Formula	Symmetry	Case	Functional	Result	measured
TaPt	P4/mmm	-	phonons alone in PBEsol, at 300 K, with spin-orbit coupling	phonon-limited electrical resistivity at 300 K including spin-orbit coupling 11.10 μΩ cm; electronic mean free path ℓ at T = 300 K with spin–orbit interaction 8.5 nm	-
GeAs4Se4	P-3m1	-	r2SCAN+D4, with independent particles	Im(ñ) of the film at 193 nm 1.76; film refractive index at 193 nm 0.87	-
MnCr2O4	Fd-3m	-	DFT-HSE06	ω_max(Γ) in HSE06 without LO-TO splitting 693 cm⁻¹; maximum IR mode intensity calculated with HSE06 2813 km/mol per formula unit; HSE06 total integrated infrared absorption intensity per unit volume 62.02 km/mol per Å³; HSE06 intensity of the strongest IR band as a share of the total IR intensity 61 %; ν (strongest IR line, HSE06) 464 cm⁻¹	-
AlCu2BSe4	#82	-	Boltzmann equation in r2SCAN	Wigner coherence term as a fraction of the total lattice thermal conductivity at 300 K (r2SCAN, Boltzmann transport) 3.00 %; κ_L,max/κ_L,min (r2SCAN, 300 K) 1.11; smallest principal value of the lattice thermal conductivity tensor at 300 K calculated with the r²SCAN functional 4.85 W m-1 K-1; r2SCAN average phonon linewidth-to-frequency ratio at 300 K 2.0 %; lattice thermal conductivity (κ_xx + κ_yy + κ_zz)/3 at 300 K (r2SCAN, BTE) 5.03 W m-1 K-1	-
ordered Mg0.8Zn0.2Se	#160	-	DFT-r2SCAN	κ_L along the highest-κ direction at 300 K (r2SCAN, BTE) 15.53 W m-1 K-1	-
Zr5Bi	Cmmm	-	r2SCAN, from the optical spectrum	Drude plasma energy ħω_p 2.96 eV	-
SnHgCuAgS4	#82	temperature: 300	DFT-r2SCAN	four-phonon scattering rate of heat-carrying phonons normalized to their total rate at 300 K (Boltzmann equation, r2SCAN functional) 37.4 %; Λ_50 at 300 K (phonon BTE, r2SCAN) 17.7 nm	-
alpha-MoNiO4	-	-	r2SCAN+DMFT at 600 K with no U on the anions	photon energy at α = 5 × 10⁴ cm⁻¹ for an insulator in DMFT 3.1 eV; solar absorptance α_s of a 200 nm thick film (DMFT) 4.5 %; absorption coefficient at a wavelength of 633 nm from dynamical mean-field theory 0.0 per μm; reflectivity at 633 nm (DMFT) 17 %; PM-state gap in the DMFT optical-response calculation 3.0 eV	band gap = 2.2 eV
Pd3Ca2	#166	-	r2SCAN+rVV10	volume 20.9 Å3/atom	-
ScSbSe3	#62	-	HSE06+D3	volume 24.7 Å3/atom	-
Mg6ScY	#123	-	DFT-r2SCAN	crystallographic density D_x 2.47 g/cm^3; energy above the lowest-energy combination of other phases 5 meV atom⁻¹; electronic density of states at the Fermi level N(E_F) 0.49 per eV per atom	-
CuIn2AsTe2	I-4m2	-	DFT-HSE06	lattice contribution to the thermal conductivity at 300 K, maximum over all directions (Boltzmann transport, HSE06) 9.10 W m-1 K-1	-